Computed values

Task: estimate the PBEsol result for the point defect V_{Ta}[0] (site 1 of 3) in Ta5W3 (P4/mmm) (32-atom cell).
Answer: D(E) averaged from about 0.4 eV below to about 0.4 eV above EF 0.958 states/eV per atom

Q: What does PBEsol give for a (010) slab of BiIn3Se6 (P2_1/m) (6.2 Å film)?
A: The ionization energy is 5.26 eV.

Task: estimate the PBEsol result for AgInGeO4 (I-4).
Answer: softest optical mode frequency at q = 0 (negative if unstable) 45.08 cm^-1

Task: estimate the PBEsol result for HfMo2Ga2 (P4/mbm).
Answer: bulk modulus B 189 GPa

Q: What does optB86b-vdW give for Ti2Ta2Co (I4/mmm) (remark: doubtful: the average over energy may be far from the value at the Fermi level itself, and can even change the other way)?
A: The D(E) averaged from about 0.4 eV below to about 0.4 eV above EF is 1.157 states/eV per atom.

Task: estimate the vdW-DF-cx result for a (11-20) slab of MgHg2ZnTe4 (R3m) (9.0 Å film).
Answer: conduction band minimum below the vacuum level 3.85 eV

Task: estimate the LDA result for C15 LaCo2.
Answer: calculated energy gap 0.00 eV

Q: What does PET-OMat-S (machine-learned potential) give for Ta2NbRu2Cu (P4mm) (remark: doubtful: it relaxed to a cell whose proportions differ from the given one's by over 8%)?
A: The softest optical mode frequency at q = 0 (negative if unstable) is 77.62 cm^-1.